Simulation summary

compound & system & functional & remark & result \\
\hline
amorphous 4:2:3 indium-gallium-zinc oxide & O atom (neighbours Ga at 1.80 Å (which has 4 O), In at 2.04 Å (5 O), In at 2.29 Å (6 O); 2.56 Å from the defect) at an O vacancy holding one H (charge -1; as H on metal; the missing O was bonded to 3 In; nearest metals In at 1.7 Å, In at 2.1 Å, In at 2.3 Å, Ga at 3.0 Å and Zn at 3.1 Å) & LAK ΔSCF on r2SCAN geometries & not checked against measurements; a learned potential made the glass; it may ionize in a larger cell; metals trap two of the electrons, and in HSE06 such forms are almost never as stable as charge +1; without the cell's charged background, about 0.2 eV higher per unit of positive charge & O 1s BE shift vs. mean O BE of the defect-free film -0.25 eV \\
adsorbate-free Cu(111) & O atom (in CO; bonded to C) of the adsorbed product of the step Mo(CO)6 → Mo(CO)5* + CO*, adsorbed at an areal density of 1.14/nm² & r2SCAN ΔSCF on r2SCAN+rVV10 geometries & not checked against measurements; the product may have lower forms & O 1s XPS chemical shift (work function of the adsorbate-free surface added) from O bound to C in gas-phase molybdenum hexacarbonyl -3.59 eV; initial-state part of the O 1s shift (relative to O bonded to C in gaseous hexacarbonylmolybdenum, after adding the adsorbate-free surface's work function) -0.39 eV; final-state (screening) part of the O 1s shift (relative to O bonded to C in gaseous hexacarbonylmolybdenum, after adding the adsorbate-free surface's work function) -3.20 eV \\